DFT results

1. NaLiSiF6 (P-31c): DFT (r2SCAN) net moment 0.0 μB per atom
2. KTiCl3 (Pnma): DFT (r2SCAN) largest atomic moment 1.39 μB, magnetisation 0.00 T, lead of parallel spins over the best other order -150 meV per magnetic atom
3. Lu3BiPd2N3 (P4/mmm): DFT (PBE) energy of formation -1.2 eV per atom
4. ordered MnSe0.5S0.5 (R-3m): r²SCAN+rVV10 net moment 0.0 μB per atom
5. Rb2GeBr6 (P-3m1): r²SCAN+rVV10 volume 32 Å³ per atom
6. BaSr2As2 (P-3m1), compare: mixture: RPBE volume in RPBE 38.40 Å³ per atom, formation energy in RPBE -1.086 eV per atom
7. MnNb2S4 (Cc): r²SCAN+rVV10 calculated least direct gap 0.89 eV
8. Li2InGaTe4 (I-4): DFT (r2SCAN) energy of formation -0.8 eV per atom
9. ScCo2C2 (I4/mmm): DFT (r2SCAN) volume 9 Å³ per atom
10. Ba2SrSi3O9 (Cmc21): DFT (r2SCAN) energy of formation -3.2 eV per atom
11. CsZn3ScSe5 (R3m): hybrid DFT (HSE06) calculated band gap 2.4 eV
12. Ti2Os (I4/mmm): r²SCAN+rVV10 density 10.42 g/cm³, energy above competing phases 39 meV/atom, cohesive energy 6.66 eV/atom, states at Fermi level 1.02 per eV per atom